{"formula": "Au2Al", "case": "(110) thin film, thickness ≈ 8 Å, Mg substituted for the outermost Al", "xc": "DFT-LDA", "remark": "doubtful", "N(E) within ~0.2 eV of EF [states/eV per atom]": 0.297}
{"formula": "MgZnSeTe", "sg": "R3m, No. 160", "case": "neutral antisite Se on the Te sublattice, cell size N_atoms = 28", "xc": "PBEsol0", "calculated largest energy gap near the Fermi level [eV]": 2.249, "calculated energy separation between the highest filled and lowest empty states [eV]": 2.249}
{"formula": "Y5Au2Sb", "sg": "I4/mcm, No. 140", "case": "Ag substitutional on Au, 1 out of 8", "xc": "r²SCAN+SOC", "N(E) within ~0.4 eV of EF [states/eV per atom]": 0.771}
{"formula": "V7W6", "sg": "R-3m", "xc": "PET-OMat-S (machine-learned potential)", "formation energy per atom [eV atom⁻¹]": 0.00}
{"formula": "MgYAl (10-10)", "sg": "P6_3/mmc, No. 194", "case": "4.4 Å slab", "xc": "hybrid DFT (HSE06)", "N(E) within ~0.2 eV of EF [states/eV per atom]": 0.786}
{"formula": "PtB (100)", "sg": "I4/mmm, No. 139", "case": "7.6 Å slab", "xc": "DFT (r2SCAN)", "mean NN distance [Å]": 1.901, "height difference between the highest and lowest nuclei in the film [Å]": 5.637, "minimum nearest-neighbour distance [Å]": 1.674}
{"formula": "In4AlP3Sb2 (100)", "sg": "I-4m2, No. 119", "case": "6.4 Å slab", "xc": "AM05", "remark": "doubtful: it includes the strain energy of another functional's geometry", "γ_surf [J m-2]": 0.60}
{"formula": "Hf3Zr2V3N8", "sg": "R3m, No. 160", "xc": "DFT (PBEsol)", "formation energy per atom [eV atom⁻¹]": -1.57}
{"formula": "Sr5Ga2Bi", "sg": "I4/mcm, No. 140", "xc": "PET-MAD-S 1.6 (machine-learned potential)", "modulus of rigidity (Hill average) [GPa]": 16.26, "Hill-averaged Young's modulus [GPa]": 40.75, "c11 [GPa]": 43.94, "c12 [GPa]": 17.62, "c13 [GPa]": 21.13, "c33 [GPa]": 39.61}
{"formula": "HfNb2WN2", "sg": "P4mm, No. 99", "case": "neutral Hf vacancy, cell size N_atoms = 24", "xc": "DFT (r2SCAN)", "N(E) within ~0.4 eV of EF [states/eV per atom]": 0.578}
{"formula": "V8Mo (101)", "sg": "I4/mmm, No. 139", "case": "5.6 Å slab", "xc": "N12", "work function [eV]": 3.51}
{"formula": "BaSrCuSi2O7", "sg": "P2_1, No. 4", "xc": "DFT (r2SCAN)", "formation energy per atom [eV atom⁻¹]": -2.81}